Simulation summary

Task: estimate the r2SCAN+rVV10 result for C9H10BrNO4S (P-1).
Answer: dNN(H–N) 1.02 Å, dNN(C–H) 1.08 Å, dNN(C–O) 1.21 Å, shortest C–C bond length 1.39 Å, dNN(O–S) 1.44 Å and dNN(C–Br) 1.90 Å

Q: What does r2SCAN+rVV10 give for C13H16I2N4O (P-1)?
A: The dNN(H–N) is 1.02 Å, the dNN(C–H) is 1.07 Å, the dNN(C–O) is 1.22 Å, the dNN(C–N) is 1.34 Å and the dNN(H–I) is 2.47 Å.

Task: estimate the r2SCAN+U+rVV10 result for Cs2CrCl5 (P4/mmm).
Answer: dNN(Cr–Cl) 2.35 Å and dNN(Cs–Cl) 3.54 Å

Q: What does r2SCAN give for Sc5PtGa4 (P4/mmm)?
A: The dNN(Sc–Pt) is 2.84 Å and the dNN(Sc–Ga) is 2.89 Å.

Task: estimate the r2SCAN+rVV10 result for LaBi3O4Br4 (Amm2).
Answer: dNN(Bi–O) 2.25 Å, dNN(La–O) 2.41 Å, dNN(La–Br) 3.13 Å and dNN(Bi–Br) 3.19 Å

Task: estimate the r2SCAN result for Y4PtZn3 (P4/mmm).
Answer: dNN(Y–Pt) 3.02 Å and dNN(Y–Zn) 3.05 Å

Q: What does r2SCAN give for CoNi3P2 (Ibam)?
A: The dNN(Ni–P) is 2.13 Å and the dNN(Co–P) is 2.20 Å.

Q: What does r2SCAN+rVV10 give for Ba2Ni2Cu (R-3m)?
A: The dNN(Ni–Cu) is 2.43 Å and the dNN(Ba–Ni) is 2.73 Å.

Task: estimate the r2SCAN result for HfZr5Ti2 (Immm).
Answer: dNN(Zr–Ti) 2.84 Å and shortest Hf–Hf bond length 3.11 Å

Q: What does r2SCAN+rVV10 give for Rb6BaBr8 (Fm-3m)?
A: The dNN(Ba–Br) is 3.20 Å and the dNN(Rb–Br) is 3.43 Å.

Q: What does r2SCAN give for Ru2TiGe (Fm-3m)?
A: The dNN(Ru–Ge) is 2.62 Å and the dNN(Ru–Ti) is 2.62 Å.

Q: What does r2SCAN+rVV10 give for C10H4F2O2S (Pnma)?
A: The dNN(C–H) is 1.08 Å, the dNN(C–F) is 1.35 Å, the shortest C–C bond length is 1.36 Å, the dNN(C–O) is 1.37 Å and the dNN(C–S) is 1.71 Å.

Q: What does r2SCAN give for Cs2Sr(N3)4 (Cmcm)?
A: The shortest N–N bond length is 1.17 Å, the dNN(Sr–N) is 2.66 Å and the dNN(Cs–N) is 3.16 Å.

Task: estimate the r2SCAN result for Zr3Zn3Ga2 (Cmcm).
Answer: dNN(Zn–Ga) 2.46 Å and dNN(Zr–Zn) 2.81 Å

Task: estimate the r2SCAN+rVV10 result for Ce4B4I5 (C2/m).
Answer: shortest B–B bond length 1.60 Å, dNN(Ce–B) 2.63 Å and dNN(Ce–I) 3.23 Å

Task: estimate the r2SCAN+rVV10 result for Na2ICl (R-3m).
Answer: dNN(Na–Cl) 2.88 Å and dNN(Na–I) 3.13 Å

Q: What does r2SCAN give for Sc3HfAs4 (Cmmm)?
A: The dNN(Hf–As) is 2.71 Å and the dNN(Sc–As) is 2.72 Å.

Task: estimate the r2SCAN+rVV10 result for NaAgPbCl4 (Imma).
Answer: dNN(Ag–Cl) 2.53 Å, dNN(Na–Cl) 2.76 Å and dNN(Pb–Cl) 2.86 Å

Q: What does r2SCAN give for Zr3PdAl3Si2 (P-62m)?
A: The dNN(Pd–Al) is 2.56 Å, the dNN(Al–Si) is 2.58 Å and the dNN(Zr–Si) is 2.80 Å.

Task: estimate the r2SCAN result for Y6CP2 (P21/c).
Answer: dNN(Y–C) 2.44 Å and dNN(Y–P) 2.83 Å

Task: estimate the r2SCAN+U result for CuCrRuO6 (Cc).
Answer: dNN(Cr–O) 1.78 Å, dNN(Ru–O) 1.84 Å and dNN(Cu–O) 1.97 Å

Q: What does r2SCAN+rVV10 give for Cd3In2Se6 (R3)?
A: The dNN(Cd–Se) is 2.56 Å and the dNN(In–Se) is 2.61 Å.

Task: estimate the r2SCAN+rVV10 result for Sr2As3 (Pnna).
Answer: shortest As–As bond length 2.47 Å and dNN(Sr–As) 3.11 Å

Q: What does r2SCAN+rVV10 give for Ra4VN4 (P-1)?
A: The dNN(V–N) is 1.81 Å and the dNN(Ra–N) is 2.68 Å.